Simulation summary

With HSE06 ΔSCF on r2SCAN+rVV10 geometries, we obtain for a surface Hf atom (bonded to 4 F and O, and to O and C of the adsorbate; 0.2 Å below the adsorbate-free surface's top heavy atom) beside intact adsorbed AlMe2(OiPr) on fluorinated monoclinic HfO<sub>2</sub>(-111) surface (18.3 F/nm²) (adsorption density 0.76 nm⁻²) (remark: its lab check passed, but had no case like this; the surface is metastable, as it has a lower form; its calibration, in a metal, may not carry over; a bond of the surface opens; less sure, as electrons probably drifted into a level that the hole pulls down; less sure for a transition metal in a compound) a binding energy E<sub>b</sub> of the hafnium 4f7/2 level with respect to the vacuum level of the surface without adsorbates (calibrated to one measured line) of 25.15 eV.